Computed values

At the r2SCAN+rVV10 level, a 6-atom Sb cluster on hydroxylated monoclinic HfO2(-111), with 2.3 terminal OH and 2.3 bridging OH per nm² (lowest form found, unreacted with the surface) (remark: this method missed its lab check) shows a binding energy per atom against isolated adatoms (positive if bound) of 1.54 eV, an energy to detach one atom as an isolated adatom of 1.97 eV, a binding energy per atom against free atoms (positive if bound) of 2.43 eV, an energy to split into adsorbed clusters of 4 and 2 atoms of 0.76 eV and an energy to split into adsorbed clusters of 3 and 3 atoms of 1.47 eV.
According to r2SCAN+rVV10, the reaction TiCl4 → TiCl3* + Cl* (dissociative adsorption) on clean iridium (111) surface (1.02 nm² cell) has a Ti-Cl distance at the transition state (a bond that the reaction breaks) of 3.08 Å and a lower bound on the transition state's imaginary frequency of 80 cm-1.
At the r²SCAN level, a free-standing (100) nanofilm (thickness 0.8 nm) of CuAl2 (I4/mcm, #140) (8 atomic layers, both faces Al-terminated and cut 1.09 Å above the next Al layer, with 3.5 H atoms/nm² adsorbed in an ordered layer on the top face) shows a height of H above the film's highest atom of 1.55 Å and a shortest distance from adsorbed H to Al of 1.59 Å.
At the ωB97M-V/SMD//B3LYP-D4 level, the Si-C bond-breaking step in the aqueous etch of Si(OSiH3)(OH)2-CH3 (cluster model of an organosilicate low-k dielectric) by water aided by ethylenediamine (3 further explicit waters, etchant at 1 mol/L, associative path) (remark: this method missed its lab check) shows an electronic energy of the reactant complex relative to the separated reactants of -59.9 kJ/mol, an electronic energy of the first transition state relative to the separated reactants (Si-O forms and H transfer) of -0.6 kJ/mol, an electronic energy of the intermediate relative to the separated reactants (adduct) of -25.2 kJ/mol, an electronic energy of the second transition state relative to the separated reactants (Si-C breaks and H transfer) of 85.9 kJ/mol and an electronic energy of the product complex relative to the separated reactants of -141.6 kJ/mol.
According to r2SCAN on HSE06 geometries, a Cu dopant on a La site (Cu_La) in hexagonal La2O3 (charge +1, spin 1/2, about C1 symmetry, nucleus: O with 5 La at 2.68 to 2.81 Å and 2 O at 2.92 to 2.98 Å, with the most spin) (remark: a lower, rearranged state exists) has a quadrupole coupling eQVzz/h of ¹⁷O of -14.1 MHz and a net spin on the atom (in its Voronoi cell) of 0.792 electrons.
According to r²SCAN, Zn2SnO4 (P4122):Ga_Zn 12.5%, 3.1×10²¹ cm⁻³ (periodic array of neutral dopants, site beside 6 O, at the undoped r2SCAN lattice, site symmetry 2, no spin-orbit coupling) (remark: not checked against measurements; another form is close in energy, and other methods may prefer it) has a Fermi level above the conduction band edge (undoped host with as many electrons in rigid bands) of 1.912 eV and a density of states at the Fermi level (undoped host with as many electrons in rigid bands) of 3.6e+21 per eV per cm³.
At the HSE06 level, nitrogen on the oxygen site with added hydrogen near the interface of a-Al2O3 on a-InGaZn4O7 (0.3 Å into the amorphous Al2O3 from interface 1) (remark: one site in one model; not checked against measurements) shows a binding energy (positive if bound) relative to a free H atom (charge +1 before and after) of 4.14 eV, a binding energy (positive if bound) relative to a free H atom (charge -1 before and after) of -0.07 eV and a binding energy (positive if bound) relative to a free H atom (Fermi level at the CBM of amorphous InGaZn4O7) of 3.28 eV.
According to PBEsol, the band of the bend of OH bonded to two Al (mixed with the Mo-F stretch of F bonded to Mo; the 4th highest in wavenumber of 4 such; one mode per cell) at the reacting site after the step O-H* + MoF6 → O-MoF5* + HF on hydroxylated α-Al2O3(0001), with 15.3 bridging OH per nm² (1.4 nm² cell) (remark: such values missed their lab check in r2SCAN+rVV10; the product may have lower forms; less sure, as it couples to atoms that were held) has a harmonic wavenumber of 713 cm-1.
At the HISS level, interstitial H near the interface of amorphous Al2O3 on ZnO(11-20) (1.9 Å into the amorphous Al2O3 from interface 1, bonded to 1 O at charge +1, bonded to 1 Al at charge -1, Fermi level at the VBM of ZnO, against H2 molecules) (remark: one site in one model; not checked against measurements) shows a formation energy (charge +1) of -3.62 eV, a formation energy (charge 0) of 2.49 eV and a formation energy (charge -1) of 4.71 eV.
At the r²SCAN level, an O atom (bonded to 4 Zn; 3.93 Å from the defect) at interstitial H (charge -1; as a hydroxyl; nearest metals Zn at 2.5 Å, Zn at 2.6 Å, Zn at 2.6 Å, Zn at 2.7 Å and In at 2.7 Å) in amorphous In-Zn-O with In:Zn = 1:5 (remark: such values missed their lab check; a learned potential made the glass; it may ionize in a larger cell; metals trap two of the electrons, and in HSE06 such forms are almost never as stable as charge +1; includes a lasting rearrangement of the glass; the sign means little, as η is near 1) shows a quadrupole coupling C_Q of ¹⁷O of 2.96 MHz and a field-gradient asymmetry η of 0.93.
At the r2SCAN+rVV10//rev-vdW-DF2 level, the reaction IrF6(g) + 1/2 Si3H8(g) → IrSi(s) + 1/2 SiF4(g) + 4 HF(g) (remark: this method missed its lab check, putting depositions too far uphill) shows an electronic reaction energy of -10.38 eV, a reaction free energy with each gas at 1 bar (200 °C) of -12.03 eV, a reaction free energy with each gas at 1 bar (300 °C) of -12.40 eV and a reaction free energy with each gas at 1 bar (400 °C) of -12.78 eV.
According to rev-vdW-DF2//r2SCAN+rVV10, CO on the (0001) face of β-Si3N4 with surface densities of 6.0 nm⁻² Cl and 6.0 nm⁻² NH (coverage 0.67 per nm², intact) (remark: not checked against measurements) has an adsorption energy (negative if bound) of -0.09 eV.
According to RPBE ΔSCF on r2SCAN+rVV10 geometries, a surface W atom (bonded to O and 10 W, and to N of the adsorbate; 1.1 Å below the adsorbate-free surface's top heavy atom; one of 2 alike) beside the adsorbed product of the step N2H4 → NHNH2* + H* (N2H4 dissociates at a bond to H) on O-covered W(110) (0.50 ML, threefold sites, 2×1) (coverage 0.88 per nm²) (remark: its lab check passed, but had no case like this; the product may have lower forms) has a core-level W 4f7/2 binding energy (from the Fermi level, calibrated to one measured line) of 31.52 eV and a core-level W 4f7/2 binding-energy shift (relative to the substrate's own line) of 0.13 eV.
According to HISS, a Cl dopant on an O site (Cl_O) in cubic Y2O3 (net spin 1 μB at charge 0 and 2 μB at charge -1) (remark: the host also self-traps holes; such values missed their lab check) has a vertical emission energy if radiative (hole capture at charge -1) of 4.45 eV.
According to r2SCAN-D4//ωB97X-D3(BJ), the product complex of the gas-phase oxygen transfer WCp2 + N2O → WOCp2 + N2 (triplet) (remark: not checked against measurements; strong spin-orbit coupling is left out) has an enthalpy at 298 K relative to the separated reactants of -268.8 kJ/mol.
According to HSE06, interstitial Ga near the interface of amorphous SiO2 on amorphous InGaZnO4 (model 2) (2.3 Å into the amorphous SiO2 from interface 2, bonded to 5 O at charge +3, bonded to 1 O at charge +1) (remark: one site in one model; not converged with the cell's size; an unsure charge correction; its depth differs with its charge; this method missed its lab check) has an effective correlation energy U (charge +2) of -2.17 eV.
According to PBEsol, the band of the antisymmetric Hf-N stretch of N bonded to two C and Hf (mixed with the rock of CH3 bonded to N; symmetric N-C stretch of CH3 bonded to N; 2 modes per cell) at the reacting site after the step Si-H* + Hf(NMe2)4 → Si-Hf(NMe2)3* + HNMe2 on 4H-SiC(0001) with one Si–H bond at every outermost Si atom (1.0 nm² cell) (remark: not checked against measurements; the product may have lower forms) has an infrared intensity (per cell, field normal to the surface) of 0.2 km/mol.
At the r2SCAN ΔSCF on r2SCAN+rVV10 geometries level, a C atom (in CH3; bonded to 3 H, and to Si of the surface) of reacted AlMe2Cl (split into CH3AlCl2 (with Cl from the slab, on Cl) and CH3 (on Si)) on Si0.5Ge0.5(100)-(2×1), with one Cl on each dimer atom (coverage 0.82 per nm²) (remark: not checked against measurements; one random arrangement of the alloy; other products may be lower) shows a core-level C 1s binding-energy shift (relative to C bonded to 3 H and Al in gaseous AlMe2Cl) of -0.92 eV, an initial-state part of the C 1s shift (relative to C bonded to 3 H and Al in gaseous AlMe2Cl) of 1.18 eV and a final-state (screening) part of the C 1s shift (relative to C bonded to 3 H and Al in gaseous AlMe2Cl) of -2.10 eV.
At the RPBE on rescaled rev-vdW-DF2 geometries level, a single hydrogen atom substituted into the rhodium lattice 5.2 Å beneath the (110) face (H sits at the side of the vacancy, whose formation is included) (remark: the same calculation in rev-vdW-DF2 missed its lab check on pure metals) shows a substitution energy (H taken from gaseous ½ H2, Rh returned to solid Rh) of 1.53 eV.
At the HSE06 level, O vacancy in the vicinity of the a-Al2O3/a-HfO2 interface (0.9 Å into the amorphous Al2O3 from interface 1, at a site bonded to 2 Al + 1 Hf) (remark: one site in one model; a metastable level; a lower structure may be missing; this method missed its lab check) shows a transition level above valence band of amorphous HfO2 (+2/+1) of 3.96 eV, a transition level below conduction band of amorphous HfO2 (+2/+1) of 1.59 eV, a transition level above valence band of amorphous Al2O3 (+2/+1) of 4.08 eV and a transition level below conduction band of amorphous Al2O3 (+2/+1) of 1.36 eV.
At the transition-state theory with Eckart tunneling on r2SCAN-D4//ωB97X-D3(BJ) level, the gas-phase ligand exchange NiCl2 + GeH4 → NiHCl + GeH3Cl (remark: not checked against measurements) shows a log10 of the rate constant in cm³ molecule⁻¹ s⁻¹ (100 °C, high-pressure limit) of -21.1, a log10 of the rate constant in cm³ molecule⁻¹ s⁻¹ (200 °C, high-pressure limit) of -18.8, a log10 of the rate constant in cm³ molecule⁻¹ s⁻¹ (300 °C, high-pressure limit) of -17.4 and a log10 of the rate constant in cm³ molecule⁻¹ s⁻¹ (400 °C, high-pressure limit) of -16.5.
According to r²SCAN, an Au dopant on an Y site (Au_Y) in YAG (Y3Al5O12) (Ia-3d, #230) (remark: the spin is unsure) has a local moment on the Au atom (charge -1, in its PAW sphere) of 0.52 μB.
At the r2SCAN+rVV10//rev-vdW-DF2 level, the reaction Si3H8* → SiH3SiH2* + SiH3* on Si-terminated HfSi(210) (axes b < c < a) (remark: the same calculation in rev-vdW-DF2 missed its lab check; an adsorbate has partly split) shows an activation barrier from the adsorbed reactant of 0.07 eV.
At the rev-vdW-DF2 level, H absorbed interstitially just under the Sc-terminated ScSi(010) surface (axes c < a < b, the most weakly bound atom of an adsorbed layer of 10.3 H atoms/nm² (6 per cell), with the others left on the surface, most stable site up to 2.15 Å deep) (remark: this method missed its lab check on pure metals) shows an energy relative to H on the surface of 0.57 eV.
At the r2SCAN-D4//ωB97X-D3(BJ) level, the gas-phase dissociation Se(NEt2)(OH) → Se(OH) + NEt2 (remark: not checked against measurements) shows a bond dissociation energy at 0 K of 2.04 eV.
According to HSE06, a substitutional Fe dopant (Fe_Ge) in diamond-cubic Ge (at the measured lattice, charge -2, spin 2, about D2d symmetry) has a net spin on all the Fe atoms of 3.56 electrons and a net spin on all the Ge atoms of 0.43 electrons.
According to r2SCAN+rVV10, the ligand transfer F* + HCl → Cl* + HF, which hands Cl to a top Ca atom (originally bonded to 7 F) on CaF2(111) (1.52 nm² cell) (remark: not checked against measurements) has an adsorption energy before reaction (negative if bound) of -0.45 eV, a reaction energy (from the separated reactants to the separated products) of -0.19 eV, a reaction energy (from the separated reactants to the adsorbed products, before desorption) of -0.65 eV and a desorption energy of the gaseous product of 0.46 eV.
According to transition-state theory on HSE06-D3(BJ)//r2SCAN+rVV10, the reaction AsH2C(CH3)3(g) + CH3* → AsHC(CH3)3* + CH4(g) (exchange with a surface group; the molecule's H atom bonds to the surface group's C atom, and the rest of the molecule stays on the surface) at a surface Ga atom on (110) surface of GaP, otherwise clean (a neighbouring P bears H, 1.25 nm² cell) (remark: not checked against measurements) has a log10 of the rate constant of crossing the barrier in s⁻¹ (from the adsorbed state, 400 °C) of -0.3, a log10 of the rate constant of crossing the barrier in s⁻¹ (from the adsorbed state, 550 °C) of 2.0 and a log10 of the rate constant of crossing the barrier in s⁻¹ (from the adsorbed state, 700 °C) of 3.6.
At the r2SCAN+rVV10 + harmonic transition-state theory on rescaled r2SCAN geometries and vibrations level, P diffusing interstitially in WSi2 (I4/mmm, #139) (on the way P takes a site of Si and pushes that atom out, in the slowest direction, within the (001) plane) (remark: not checked against measurements; most of the impurity would be trapped at vacancies, so a measured diffusivity would be lower; reaching this path from the most stable site may cost more) shows a log10 of the diffusivity in m²/s (100 °C) of -27.3, a log10 of the diffusivity in m²/s (400 °C) of -18.0, a log10 of the diffusivity in m²/s (800 °C) of -13.7, an activation energy of diffusion (Arrhenius slope at 400 °C) of 1.55 eV and a log10 of the diffusion prefactor D0 in m²/s (400 °C) of -6.4.
According to r²SCAN, one B atom captured by the C monovacancy in Mo2C (Pbcn, #60) (remark: not checked against measurements) has a log10 of the vacancies per host atom needed to trap half of the B (100 °C) of -24.0, a log10 of the vacancies per host atom needed to trap half of the B (400 °C) of -13.5 and a log10 of the vacancies per host atom needed to trap half of the B (800 °C) of -8.6.
According to rev-vdW-DF2, an ordered monolayer of the phosphonic acid C11H23O3P (R-PO(OH)2 → RPO3H* + H*, R = undec-10-enyl, H* on a surface anion) on wurtzite ZnO, clean (10-10) surface (2.39 molecules per nm², 2 per cell) (remark: not checked against measurements; protons moved, so the layer isn't quite the equation's product) has a reaction energy per molecule (from the uncoated surface and the gas, negative if favourable) of -3.93 eV and a reaction energy per area (from the uncoated surface and the gas, negative if favourable) of -9.4 eV/nm².
According to LAK on r2SCAN geometries, an O atom (bonded to 2 Ga and 1 Zn; 1.62 Å from the defect) at interstitial H (charge +1; as a hydroxyl; nearest metals Ga at 2.4 Å, Ga at 2.4 Å, Ga at 2.6 Å, Zn at 2.7 Å and Zn at 3.1 Å) in amorphous Ga-Zn-O with Ga:Zn = 5:1 (remark: such values missed their lab check; a learned potential made the glass) has a quadrupole coupling C_Q of ¹⁷O of 3.14 MHz.